crystal  space group  case  functional  remark  result
AlN  P63mc  wurtzite structure, in biaxial tension in (0001), equal strains in the plane, free along its normal  RPBE  -  mean in-plane true stress σ∥ (biaxial ε = 10%) 11.8 GPa
α-cristobalite SiO2(101) surface with 4.9 single silanol groups per nm²  -  ordered monolayer of the silanetriol C12H28O3Si (O-H* + R-Si(OH)3 → O-Si(OH)2R* + H2O, R = dodecyl)  rev-vdW-DF2  this kind of calculation missed its lab check; the silanes aren't cross-linked  packing density with the lower energy per molecule (2.45 vs. 4.9) 4.90 molecules/nm²
reaction Ni(CH3NC(CH2)NCH3)(Me-amd)* → Ni(Me-amd)* + CH3NC(CH2)NCH3* on Si-terminated NiSi2(111)  -  Me-amd: N,N'-dimethylacetamidinate  harmonic transition-state theory on r2SCAN+rVV10//rev-vdW-DF2  the same calculation in rev-vdW-DF2 missed its lab check on barriers  200 °C forward rate constant, log10(k/s⁻¹) 10.7; 300 °C forward rate constant, log10(k/s⁻¹) 11.0; 400 °C forward rate constant, log10(k/s⁻¹) 11.2; log10 of the backward rate constant in site⁻¹ s⁻¹ at 300 °C and unit coverages 2.6
protonolysis reaction AlCl3 + (CH3)3CNH2 → Al((CH3)3CNH)Cl2 + HCl in the gas phase  -  -  collision-limit rate theory on PBE0-D3(BJ)//ωB97X-D3(BJ)  the same calculation in ωB97M-V missed its lab check on rates; no saddle was found, and the real rate may be far lower; the pair may be trapped as a complex  log10 of an upper limit on the rate constant (cm³ molecule⁻¹ s⁻¹) at 100 °C in the high-pressure limit -18.1; log10 of an upper limit on the rate constant (cm³ molecule⁻¹ s⁻¹) at 200 °C in the high-pressure limit -16.5; log10 of an upper limit on the rate constant (cm³ molecule⁻¹ s⁻¹) at 300 °C in the high-pressure limit -15.5; log10 of an upper limit on the rate constant (cm³ molecule⁻¹ s⁻¹) at 400 °C in the high-pressure limit -14.7
gas-phase DEA reaction SiHFClI + e⁻ → SiHFCl⁻ + I  -  -  r2SCAN-D4//ωB97X-D3(BJ)  not checked against measurements  thermochemical threshold at 0 K 1.30 eV
a-InGaZnO4 at a low density of 4.75 g/cm³  -  In atom (bonded to 5 O; to 6 O without the defect; 2.61 Å from the defect) at an O vacancy holding one H (charge -1; as H on metal; the missing O was bonded to 2 In, 1 Ga and 1 Zn; nearest metals Zn at 2.1 Å, Ga at 2.2 Å, In at 2.6 Å, Ga at 3.2 Å and In at 3.2 Å)  LAK on r2SCAN geometries  such values missed their lab check, which had only other elements; a learned potential made the glass; it may ionize in a larger cell; metals trap two of the electrons, and in HSE06 such forms are almost never as stable as charge +1; includes a lasting rearrangement of the glass  ¹¹⁵In C_Q -331 MHz
a-InGaO (In:Ga = 1:1)  -  In atom (neighbours O at 2.05, 2.14, 2.39 and 2.49 Å; nearest metal Ga at 3.24 Å; 2.65 Å from the defect) with the most spin in its sphere at an O vacancy holding one H (charge 0; as H on metal; the missing O was bonded to 2 In and 1 Ga; nearest metals Ga at 1.8 Å, In at 2.3 Å, In at 2.6 Å, In at 3.7 Å and In at 3.7 Å)  HSE06 on r2SCAN geometries  not checked against measurements; a learned potential made the glass; it may ionize in a larger cell; this method's Ga and In couplings were 30 to 70% too small in two measured radicals; the isotropic part lacks core polarization; this form is never the stable one in HSE06  A_iso(¹¹⁵In) 7826 MHz; smallest-magnitude principal value of the ¹¹⁵In hyperfine tensor 7758 MHz; second-strongest principal hyperfine coupling to the indium-115 nucleus 7764 MHz; ¹¹⁵In A-tensor principal value (largest by absolute value) 7955 MHz
monoclinic Al3YN4  Cm, No. 8  Hf_Al center, an ordered alloy, on the 2a site with 4 N neighbours at a mean 1.95 Å  DD-RSH-CAM  this method missed its lab check on levels  free-to-bound emission linewidth at room temperature (hole capture in charge state 0) 0.63 eV
single gas-phase pair of neutral Cl and Ba atoms  -  lowest electronic state found, head-on collision, by centre-of-mass energy  scalar-relativistic LDA  not checked against measurements  minimum internuclear distance at a collision energy of 1 eV 1.900 Å; minimum internuclear distance at a collision energy of 3 eV 1.833 Å; minimum internuclear distance at a collision energy of 10 eV 1.673 Å; minimum internuclear distance at a collision energy of 30 eV 1.443 Å; minimum internuclear distance at a collision energy of 100 eV 1.143 Å; minimum internuclear distance at a collision energy of 300 eV 0.853 Å
pristine (0001) facet of α-phase Al2O3  -  C atom (bonded to H, C and S; C-C 1.39 Å, C-S 1.70 Å) of intact adsorbed thiophene, coverage 0.73 per nm²  r2SCAN+rVV10  -  bonded C–H distance 1.08 Å; vertical distance above the highest heavy atom of the adsorbate-free surface 2.6 Å
gas-phase silylation WH2Cp2 + SiH4 → WH2(SiH3)Cp + CpH  -  -  r2SCAN-D4//ωB97X-D3(BJ)  not checked against measurements; strong spin-orbit coupling is left out  singlet TS enthalpy at 298 K with respect to the isolated reactants (step 1 of 2) 175.1 kJ mol⁻¹
free-standing (-111) slab of monoclinic (P21/c) Hf0.5Zr0.5O2 with 5 cation layers  -  Hf and Zr in alternate planes, with 1 HF taken up on each face per 44 Å² cell  r2SCAN+rVV10  not checked against measurements; sensitive to the arrangement of H  mean bond distance of OH bridging 2 cations on the side with the lower vacuum level 2.18 Å; avg. Bader charge of 2-fold cation-coordinated OH on the slab face with lower E_vac -0.68 e